Computed values

r²SCAN run on Ca4PtO6 (calcium platinum oxide) in R-3c finished: average phonon frequency of the Ca atoms = 220 cm⁻¹, average phonon frequency of the Pt atoms = 199 cm⁻¹, average phonon frequency of the O atoms = 399 cm⁻¹
r²SCAN with spin–orbit coupling run on RhBO3 in R-3c (remark: The undoped crystal's own electrons and holes change the coefficient by 10 μV/K or more up to 10¹⁸ per cm³ at 900 K, and the second set's often at heavier doping and lower temperature too. Those values hang on the gap, and on giving electrons and holes the same relaxation time. r2SCAN usually makes a gap too narrow. HSE06 gives these bands a gap of 3.13 eV) finished: 900 K intrinsic carrier concentration = 1.3e+17 cm⁻³
r²SCAN run on Sr2La2O5 (strontium lanthanum oxide) in Cmce finished: Sr root mean square displacement (1D RMSD) at 298 K = 0.088 Å, La root mean square displacement (1D RMSD) at 298 K = 0.073 Å, O root mean square displacement (1D RMSD) at 298 K = 0.100 Å
r²SCAN with spin–orbit coupling run on ordered Mg0.5Hg0.5Te in I-42d, electrons as charge carriers finished: S (900 K, doping 1e+18 cm⁻³) = -385 μV/K, S (900 K, doping 1e+19 cm⁻³) = -202 μV/K, S (900 K, doping 1e+20 cm⁻³) = -91 μV/K